Simulation summary

Within r2SCANh, SrCrO$_4$ (strontium chromate) (Pnma) (lattice parameters set to BaCrO$_4$ values) is found to have an onset of strong absorption (10 per μm) of 3.698 eV, a reflectance at 589 nm of 13.35 %, a refractive index at 589 nm of 2.151, an extinction coefficient at 589 nm of 0.000, a refractive index at 193 nm of 1.798 and an extinction coefficient at 193 nm of 0.966. Measurements on unstrained SrCrO4 (P21/c) find a refractive index of 2.01.